Simulation summary

We ran DD-RSH-CAM on the Al_Ce defect in ceria (cerium dioxide) (space group Fm-3m) and found that its shortest Al–O bond length, q = -1 is 1.79 Å and its aluminum displacement from the lattice site in the -1 charge state is 0.85 Å.
We ran HSE06 on the Al_i defect in alpha-quartz silica and found that its shortest Al–O bond length, q = +3 is 1.80 Å, its shortest Al–O bond length, q = +1 is 1.68 Å and its shortest Al–O bond length, q = -1 is 1.72 Å.
We ran DD-RSH-CAM on Al on Ta's site in B-Ta2O5 (space group C2/c) and found that its shortest Al–O bond length, q = 0 is 1.78 Å, its aluminum displacement from the lattice site in the 0 charge state is 0.19 Å, its shortest Al–O bond length, q = -1 is 1.87 Å, its aluminum displacement from the lattice site in the -1 charge state is 0.19 Å, its shortest Al–O bond length, q = -2 is 1.82 Å and its aluminum displacement from the lattice site in the -2 charge state is 0.11 Å.
When the Al_i defect in cubic STO (space group Pm-3m) is calculated with r2SCAN, the shortest Al–O bond length, q = +3 is 1.77 Å.
We ran r2SCAN on Al on Si's site in HfSiO4 (space group I41/amd) and found that its shortest Al–O bond length, q = 0 is 1.70 Å, its aluminum displacement from the lattice site in the 0 charge state is 0.14 Å, its shortest Al–O bond length, q = -1 is 1.73 Å and its aluminum displacement from the lattice site in the -1 charge state is 0.00 Å.
When the Al_Ti defect in PZT 50/50 (space group R3m) is calculated with r2SCAN, the shortest Al–O bond length, q = 0 is 1.91 Å, the aluminum displacement from the lattice site in the 0 charge state is 0.14 Å, the shortest Al–O bond length, q = -1 is 1.91 Å and the aluminum displacement from the lattice site in the -1 charge state is 0.07 Å.
When interstitial Al in B-Nb2O5 (space group C2/c) is calculated with DD-RSH-CAM (remark: this charge state isn't settled), the shortest Al–O bond length, q = +3 is 1.85 Å and the shortest Al–O bond length, q = +2 is 1.84 Å.
We ran HSE06 on interstitial Al in rutile GeO2 (space group P42/mnm) (remark: this charge state isn't settled) and found that its shortest Al–O bond length, q = +3 is 1.75 Å.